Cd3HgS3Te (P3m1)
functional: PET-OMAD-S (machine-learned potential)
second-order elastic constant C$_{44}$: 12.08 GPa
Poisson's ratio from the Hill-averaged bulk and shear moduli: 0.375
polycrystalline longitudinal elastic wave velocity v$_{l}$: 3.520 km/s
v$_{t}$ (polycrystal): 1.575 km/s
Debye temperature Θ$_{D}$ from the average sound velocity: 176.2 K

TaFeCoSi (F-43m)
functional: PBEsol
minimum optical phonon frequency ω$_{min}$ at the Γ point (imaginary modes negative): 195.6 cm-1

ReMo$_{2}$Se$_{2}$Te$_{4}$ (P-6m2)
functional: HSE06
remark: doubtful: it includes the strain energy of another functional's geometry
formation energy per atom: -0.3 eV atom⁻¹

PbHg2ZnTe4 (P3m1)
functional: PBEsol
remark: without LO-TO splitting
highest phonon wavenumber at q = 0 (without LO–TO splitting): 166 cm-1

LaAsO$_{4}$ (I4$_{1}$/amd)
functional: HSE06
minimum optical phonon frequency ω$_{min}$ at the Γ point (imaginary modes negative): 100.2 cm-1

SrZn$_{3}$O$_{4}$ (strontium zinc oxide) (Pm-3m)
functional: WC
N(E) within ~0.2 eV of E$_{F}$: 0.186 states/eV per atom

Ca4Au2BiP (P2/m)
functional: r2SCAN+D3(BJ)-ATM
formation energy per atom: -1.0 eV atom⁻¹

TiZn2Ga (P4/mmm)
functional: HSE06
formation energy per atom: -0.3 eV atom⁻¹

Cd$_{6}$ZnSe$_{3}$Te$_{4}$ (R3m)
functional: HSEsol
theoretical minimum direct band gap: 1.013 eV
hole eff. mass (directional harmonic avg.): 0.286 m0

Cd3MgSTe3 (P3m1)
functional: r2SCAN
theoretical minimum direct band gap: 0.996 eV

TiSeTe (P3m1), cell parameters taken from MnSeTe
functional: mBEEF
theoretical electronic band gap: 0.0 eV

Sr$_{3}$Li$_{2}$Mg$_{2}$P$_{4}$ (strontium lithium magnesium phosphide) (P-3m1)
functional: LDA
formation energy per atom: -1.0 eV atom⁻¹